| crystal | space group | case | theory | remark | total magnetic moment per atom [μB/atom] |
|---|---|---|---|---|---|
| lead iron tantalate | Fm-3m, no. 225 | uniaxial strain ∥ [111]: +1% | DFT-PBEsol | not the ground state | 0.50 |
| CrWO5 | P4/n | - | DFT-r2SCAN | - | 0.29 |
| Li2Cr2CS | P4mm | - | DFT-PBEsol | - | 0.08 |
| CrFeHgZn | P4mm | at 8 GPa | DFT-PBE | not the ground state | 1.31 |